Simulation summary

Calculations on hexagonal Mo1 S8 V2 W1 in P-6m2, No. 187 (-2% biaxial strain in the (0001) plane) with PBE+D3(BJ) yield a net magnetic moment μ of 0.10 Bohr magnetons per atom. With DFT-PBE, we obtain for NiFe in P4/nmm (+2% biaxial strain in the (110) plane) a net magnetic moment μ of 1.60 Bohr magnetons per atom. In experiments on unstrained Fe0.5Ni0.5 (alloy, Fm-3m), the saturation moment per atom is 1.56 μB (single crystal, 300 K, disordered, volume magnetization).